Computed values

Cd3 Rh2 (P-3m1, trigonal) by MACE-MPA-0 (machine-learned potential) => heat of formation -0.03 eV per atom
ordered AlP$_{0.5}$As$_{0.5}$ (P-3m1, trigonal) by DFT-PBEsol => heat of formation -0.32 eV per atom
MgSc2Se4 (P-42m) by PET-OMat-S (machine-learned potential) => heat of formation -1.36 eV per atom
As3 Ga7 N2 P2 (Cm, monoclinic) by N12 (remark: doubtful: it includes the strain energy of another functional's geometry) => heat of formation -0.22 eV per atom
Cs2ZrI3Cl3 (Fmm2) by DFT-HSE06 => heat of formation -1.82 eV per atom
Au1 Si1 (P6$_{3}$/mmc, hexagonal) by r²SCAN-L => heat of formation 0.29 eV per atom
Ag1 Co1 In2 Ni2 (Amm2, orthorhombic) by DFT-PBEsol => heat of formation 0.15 eV per atom
Li2WS4 (I-42m) by r²SCAN+rVV10 => heat of formation -1.01 eV per atom
Al1 O8 Ta2 Y1 (I-4, tetragonal) by MACE-MPA-0 (machine-learned potential) => heat of formation -3.15 eV per atom
Mn1 Ni1 Si1 (Cm, monoclinic) by DFT-PBEsol => heat of formation -0.43 eV per atom
CdSbI (P21/m) by DFT (LDA) (remark: doubtful: it includes the strain energy of another functional's geometry) => heat of formation -0.37 eV per atom
BAl6N6Sb (R3m) by MACE-MPA-0 (machine-learned potential) => heat of formation -0.98 eV per atom
ordered Zr$_{0.5}$Hf$_{0.5}$O$_{2}$ (R-3m, rhombohedral) by optB86b-vdW => heat of formation -3.70 eV per atom
Ag1 Bi1 F4 (Pmn2$_{1}$, orthorhombic) by DFT-r2SCAN (remark: doubtful: it includes the strain energy of another functional's geometry) => heat of formation -2.16 eV per atom
BaHfP2 (R-3m) by DFT-HSE06 (remark: doubtful: it includes the strain energy of another functional's geometry) => heat of formation -1.27 eV per atom
ordered Sn$_{0.5}$Ge$_{0.5}$Pb$_{4}$ (Imm2, orthorhombic) by revTPSS => heat of formation 0.38 eV per atom
Ag2 Co1 Cu1 In2 (P3m1, trigonal) by SevenNet-0 (machine-learned potential) => heat of formation 0.15 eV per atom
Co1 N1 (P6$_{3}$mc, hexagonal) by WC (remark: doubtful: it includes the strain energy of another functional's geometry) => heat of formation 0.07 eV per atom
NbAuGa (P63/mmc) by DFT-r2SCAN => heat of formation -0.22 eV per atom
Ge1 O4 Pt1 (I4$_{1}$md, tetragonal) by TM => heat of formation -1.18 eV per atom
Ni2 Se3 (Cmcm, orthorhombic) by DFT (LDA) (remark: doubtful: it includes the strain energy of another functional's geometry) => heat of formation -0.20 eV per atom
K1 La1 O6 Zr2 (P4/mmm, tetragonal) by MACE-MPA-0 (machine-learned potential) => heat of formation -3.30 eV per atom
N1 Sc2 (P6$_{3}$mc, hexagonal) by DFT-r2SCAN => heat of formation -1.43 eV per atom
Ag5 Mg4 Zr1 (P4/mmm, tetragonal) by DFT-PBEsol => heat of formation -0.21 eV per atom